alpha-Al2O3 (space group R-3c), N on O's site next to Zr on Al's site, charge 0, C1 symmetry, local vibrational mode: the only one, mainly a stretch of Zr-N by DFT-r2SCAN (remark: its lab check passed, but had no case like this) => harmonic ¹⁴N → ¹⁵N isotope shift for the defect N atom -25.1 cm^-1
diamond-cubic Ge (space group Fd-3m), Al on Ge's site next to interstitial Li, at the measured lattice, charge 0, C3v symmetry, local vibrational mode: the 2nd highest of 4, 2-fold degenerate by DFT-r2SCAN => Δω_harm (⁷Li → ⁶Li at the defect) 22.7 cm^-1
cubic diamond (carbon), complex formed by Sn on a lattice site and a C self-interstitial (Sn_C–Cᵢ), charge -2, Cs symmetry, local vibrational mode: the highest of 6 found about its light atoms, mainly a stretch of C-C by DFT-r2SCAN (remark: the defect has a further local mode, which wasn't calculated) => harmonic isotope shift ν(¹³C) − ν(¹²C) for substitution of the defect C atom -42.1 cm^-1, harmonic isotopic shift Δν relative to ¹²C on ¹³C labeling of a single site 1.32 Å from the C of the defect -24.5 cm^-1
cubic yttrium oxide (space group #206), complex formed by Si at the Y position and an O vacancy (SiY–VO), charge +3, C1 symmetry, local vibrational mode: the 3rd highest of 4, mainly a stretch of O-Si by DFT-r2SCAN (remark: its lab check passed, but had no case like this) => Δω_harm (²⁸Si→³⁰Si at defect Si) -6.6 cm^-1, ¹⁶O → ¹⁸O isotope shift of the harmonic frequency for an O atom 1.69 Å from the defect Si atom -30.3 cm^-1
hexagonal gallium nitride, complex formed by B at the Ga position and a N self-interstitial (B_Ga–Nᵢ), charge 0, Cs symmetry, local vibrational mode: the 2nd highest of 10, shared by the defect's N and B by DFT-r2SCAN => harmonic ¹⁴N → ¹⁵N isotope shift for the defect N atom -5.3 cm^-1, change in harmonic wavenumber when the defect's boron-11 atom is replaced by boron-10 27.5 cm^-1, change in harmonic vibrational wavenumber when one ¹⁴N lying 1.36 Å from the defect's nitrogen is replaced by ¹⁵N -5.4 cm^-1
B3 aluminum arsenide, complex formed by O at the As position and O at the As position (OAs–OAs), charge +2, C2v symmetry, local vibrational mode: the 3rd highest of 10 found about its light atoms, shared by the defect's O and O by DFT-r2SCAN (remark: further local modes may be missing) => Δω_harm (¹⁶O → ¹⁸O at both defect O atoms) -18.2 cm^-1
orthorhombic hafnium oxide (space group #29), complex formed by La at the Hf position and interstitial H (La_Hf–Hᵢ), charge -2, C1 symmetry, local vibrational mode: the highest of 3 by DFT-r2SCAN => Δω_harm (H→D at the defect) -421.8 cm^-1, harmonic H/D frequency ratio with the defect's H replaced by D 1.397
alpha-SnO (space group P4/nmm), F on O's site next to interstitial H, charge 0, C2 but nearly C2v symmetry, local vibrational mode: the highest of 3 by DFT-r2SCAN => Δω_harm (H→D at the defect) -412.1 cm^-1, harmonic H/D frequency ratio with the defect's H replaced by D 1.408
HZO (space group #7), complex formed by C at the O position and La at the Hf position (CO–LaHf), polar orthorhombic phase, Hf and Zr in alternate (001) planes, charge +1, at a 4-fold site of O, C1 symmetry, local vibrational mode: the only one by DFT-r2SCAN (remark: its lab check passed, but had no case like this) => harmonic isotope shift ν(¹³C) − ν(¹²C) for substitution of the defect C atom -22.2 cm^-1
A-lanthanum oxide, complex formed by Hf at the La position and Si at the La position (HfLa–SiLa), charge +2, at a 4-fold site of O, C1 but nearly Cs symmetry, local vibrational mode: the 3rd highest of 4 found about its light atoms, mainly a stretch of O-Si by DFT-r2SCAN (remark: its lab check passed, but had no case like this) => Δω_harm (²⁸Si→³⁰Si at defect Si) -4.3 cm^-1, ¹⁶O → ¹⁸O isotope shift of the harmonic frequency for an O atom 1.68 Å from the defect Si atom -30.0 cm^-1